Calculated properties

compound; symmetry; method; V/N [Å3/atom]
AcInOTe2; P4/nmm; MACE-MPA-0 (machine-learned potential); 29